Simulation summary

We ran rev-vdW-DF2//r2SCAN+rVV10 on the reaction Hf* + pyridine(g) → Hf(py)* (py = pyridine) at the added Hf atom (originally bonded to 6 F) on HfF4(100) with a single extra HfF4 formula unit (1.52 nm² cell) (remark: not checked against measurements) and found that its reaction energy ΔE for taking up the ligand is -1.52 eV.
When the reaction GaCl3* + CO(g) → GaCl3(CO)* at a top Ga atom (originally bonded to 3 O) on β-Ga2O3 (010), clean surface (1.37 nm² cell) is calculated with ωB97M-V//r2SCAN+rVV10 (remark: not checked against measurements; a state may be metastable; the surface is metastable, as it has a lower form), the reaction energy ΔE for taking up the ligand is 0.81 eV.
When the reaction Hf(tfac)* + Cl* + Htfac(g) → Hf(tfac)2* + HCl(g) (tfac = trifluoroacetylacetonate) at a top Hf atom (originally bonded to 4 O and 3 Cl) on chlorinated monoclinic HfO2(-111), with 9.2 Cl per nm² (1.31 nm² cell) is calculated with HSE06-D3(BJ)//r2SCAN+rVV10 (remark: not checked against measurements; includes the strain of a crowded layer; may include a rearrangement of the surface), the reaction energy ΔE for taking up the ligand is -0.33 eV.
We ran RPBE//r2SCAN+rVV10 on the reaction Al(NMe2)2* + F* + HNMe2(g) → Al(NMe2)3* + HF(g) at a top Al atom (originally bonded to 4 F and 2 O) on a-AlOF (in a rebuilt form of the surface, 1.39 nm² cell) (remark: not checked against measurements; a state may be metastable; one site of one small amorphous model) and found that its reaction energy ΔE for taking up the ligand is 4.20 eV.
We ran RPBE//r2SCAN+rVV10 on the reaction Hf(acnac)2* + Hacnac(g) → Hf(acnac)3* + H* (on O) (acnac = 4-iminopent-2-en-2-olate) at a top Hf atom (originally bonded to 6 O) on adsorbate-free m-HfO2(-111) (1.31 nm² cell) (remark: not checked against measurements; a state may be metastable; crowded by its periodic images; the last uptake includes an O atom's return to its site) and found that its reaction energy ΔE for taking up the ligand is 1.16 eV.
When the reaction Sn(acac)2* + Hacac(g) → Sn(acac)3* + H* (on O) at a top Sn atom (originally bonded to 5 O) on bare rutile SnO2(110) (1.29 nm² cell) is calculated with r2SCAN+rVV10 (remark: not checked against measurements; a state may be metastable; crowded by its periodic images; sensitive to the slab's thickness), the reaction energy ΔE for taking up the ligand is -0.57 eV.
When the reaction Al* + TMEDA(g) → Al(TMEDA)* (TMEDA = tetramethylethylenediamine) at a top Al atom (originally bonded to 3 F and 3 O) on fluorine-passivated α-Al2O3(0001) with 10.2 fluorine atoms per nm² (in a rebuilt form of the surface, 1.37 nm² cell) is calculated with RPBE//r2SCAN+rVV10 (remark: not checked against measurements; the starting site has a lower form; the surface has many rebuilt forms, and lower ones may exist), the reaction energy ΔE for taking up the ligand is -0.14 eV.
When the reaction Cu(hfac)* + Cl* + Hhfac(g) → Cu(hfac)2* + HCl(g) at a top Cu atom (originally bonded to 4 Cl) on CuCl2(001) surface (1.67 nm² cell) is calculated with rev-vdW-DF2//r2SCAN+rVV10 (remark: not checked against measurements; a lower magnetic state may exist; its electronic state is in doubt), the reaction energy ΔE for taking up the ligand is -0.18 eV.